First-principles data

Crystal  Symmetry  Method  Remark  Formation energy referenced to the P21/m phases of LaAlO₃ and GaAlO₃ [meV per atom]
LaGaAl₂O₆  P1̄, no. 2  r2SCAN  doubtful: the cell and its end members may not have kept one structure  13.55
LaGa₃Al₄O₁₂  Cm, no. 8  WC  doubtful: it includes the strain energy of another functional's geometry  82.79